Simulation summary

HfNi9Si2 in P4/mmm, neutral Ni vacancy (site 2 of 4), 48-atom cell
functional: DFT-r2SCAN
mean outward shift of the defect site's first shell of neighbours: -0.047 Å
largest shift of a host atom: 0.124 Å

Fr5HF4 in I4/m, neutral F vacancy, 30-atom cell
functional: DFT-HSE06
mean outward shift of the defect site's first shell of neighbours: 0.135 Å
largest shift of a host atom: 0.151 Å

In7P2Sb5 in P1, neutral In vacancy (site 2 of 7), 28-atom cell
functional: DFT-r2SCAN
mean outward shift of the defect site's first shell of neighbours: -0.344 Å
largest shift of a host atom: 0.503 Å

Ni5GeS2 in I4/mmm, neutral nickel on the germanium site, 32-atom host supercell
functional: r2SCAN+rVV10
mean outward shift of the defect site's first shell of neighbours: -0.012 Å
largest shift of a host atom: 0.031 Å